formula; symmetry; system; functional; result
A15 Nb₃Te; -; Li replacing Nb (LiNb), dopant: Li, 16.7%; r2SCAN; "unit-cell parameter a 5.254 Å; ⟨dNN⟩ (dopant site, 14-fold coordination) 3.051 Å; relative variation of the volume per atom -0.965 %"
NiPtCa₂N; P4/mmm; Sn replacing Pt (SnPt), 1 of 6 replaced; r2SCAN; "unit-cell parameter a 5.011 Å; cell length c 3.511 Å; ⟨dNN⟩ (dopant site, 8-fold coordination) 3.157 Å; relative variation of the volume per atom 1.941 %"
V₂Se; P4/nmm; I replacing Se (I_Se), 1 of 8 replaced; r2SCAN+D3(BJ); "unit-cell parameter a 3.142 Å; cell length c 9.760 Å; ⟨dNN⟩ (dopant site, 5-fold coordination) 2.789 Å; relative variation of the volume per atom 3.807 %"
Cu₂CaO₃; Pmmn; Ni replacing Ca (NiCa), 1 of 8 replaced; r2SCAN; "unit-cell parameter a 4.074 Å; b 9.907 Å; cell length c 3.514 Å; ⟨dNN⟩ (dopant site, 6-fold coordination) 2.124 Å; relative variation of the volume per atom -2.798 %"
TiCr₄Se₈; P3̄m1; -; r2SCAN; "unit-cell parameter a 7.227 Å; cell length c 5.969 Å"
ordered In₀.₂₅Al₀.₇₅N; P2₁; -; HSE06; "unit-cell parameter a 5.556 Å; b 5.133 Å; cell length c 6.431 Å"
Al₆PdCa; P4/mmm; Cu replacing Pd (CuPd), 1 of 4 replaced; r2SCAN; "unit-cell parameter a 4.209 Å; cell length c 8.643 Å; ⟨dNN⟩ (dopant site, 8-fold coordination) 2.516 Å; relative variation of the volume per atom -0.801 %"
HfCo₆Si₄; P6̄m2; -; r2SCAN; "unit-cell parameter a 6.464 Å; cell length c 3.517 Å; calculated density 8.409 g cm⁻³; mean NN distance 2.289 Å; mean bond length at the Hf site for 12-fold coordination 2.842 Å"
SnTa₅; -; (010) slab, approx. thickness: 14 Å, orientation: {110} (parent cubic basis); PBEsol; "unit-cell parameter a 3.458 Å; b 4.588 Å; mean NN distance 2.810 Å; geometric thickness (center to center of the outermost atoms) 11.32 Å"
Ba2Ta2O7; Cmcm; -; r2SCAN; "unit-cell parameter a 4.042 Å; b 27.37 Å; cell length c 5.882 Å"
FeRuMgP₂; I4̄m2; Co replacing Ru (CoRu), 1 of 5 replaced; r2SCAN; "unit-cell parameter a 3.879 Å; cell length c 9.023 Å; ⟨dNN⟩ (dopant site, 4-fold coordination) 2.185 Å; relative variation of the volume per atom -1.776 %"
Cu₂MgCa₂; P3̄m1; Al replacing Mg (AlMg), 1 of 6 replaced; r2SCAN; "unit-cell parameter a 4.340 Å; cell length c 8.037 Å; ⟨dNN⟩ (dopant site, 6-fold coordination) 2.487 Å; relative variation of the volume per atom -0.826 %"
Al₆Cu₂CoRh; P3m1; -; PBEsol; "unit-cell parameter a 4.062 Å; cell length c 10.07 Å"
CaSiN2; Pna21; Ge substituting for N (site 2 of 2), 1 in 16; r2SCAN; "unit-cell parameter a 5.648 Å; b 7.003 Å; cell length c 5.331 Å; ⟨dNN⟩ (dopant site, 2-fold coordination) 2.321 Å; relative variation of the volume per atom 6.354 %"
V₃S₄; P6₃/m; O replacing S (O_S) (6-fold site), 1 of 16 replaced; r2SCAN; "unit-cell parameter a 9.013 Å; cell length c 3.198 Å; ⟨dNN⟩ (dopant site, 6-fold coordination) 2.287 Å; relative variation of the volume per atom -2.755 %"
antiperovskite SnCo₃C; -; Si replacing C (SiC), 1 of 7 replaced; PBEsol; "unit-cell parameter a 3.847 Å; ⟨dNN⟩ (dopant site, 6-fold coordination) 2.220 Å; relative variation of the volume per atom 4.219 %"